Computed values

r2SCAN+rVV10 predicts that a neutral Mn vacancy in HfMnPd6 in P4/mmm (32-atom cell, from the pure elements) has a formation energy of 2.89 eV.
DFT-PBEsol gives a neutral Mg-on-Al antisite (Mg_Al) in Mg3AlB8 in P6/mmm (vs. pure elements, 48 atoms/cell) a formation energy of 0.20 eV.
r2SCAN+D3(BJ)-ATM predicts that a neutral Sr vacancy in Sr2LuNbO6 in P21/c (40-atom cell, from the pure elements) has a formation energy of 9.70 eV.
DFT-PBEsol gives a neutral vacant Ru site (Vac_Ru) in ordered Ta0.5Nb0.5Ru2Co in P4/mmm (vs. pure elements, 32 atoms/cell) a formation energy of 2.40 eV.
PET-MAD-S 1.6+D3(BJ) (machine-learned potential) gives a neutral Hf vacancy in HfAt4 in P-1 (30-atom cell, Hf-rich) a formation energy of 4.25 eV.
DFT-r2SCAN gives a neutral Cu interstitial (Cu_i) in BaRuPtO6 in P312 (vs. pure elements, 27 atoms/cell) a formation energy of -0.81 eV.
DFT-HSE06 gives a neutral Pd-on-Ta antisite (Pd_Ta) in Ta2PdC in R-3m (vs. pure elements, 28 atoms/cell) (remark: doubtful: it includes the strain energy of another functional's geometry) a formation energy of 1.72 eV.
DFT-HSE06 predicts that a neutral vacant Pt site (Vac_Pt) (next to 4 Ir and 8 Pt) in Ir4Pt5 in I4/mmm (27-site supercell, μ_Ir at the Ir-rich limit) (remark: doubtful: it includes the strain energy of another functional's geometry) has a formation energy of 1.22 eV.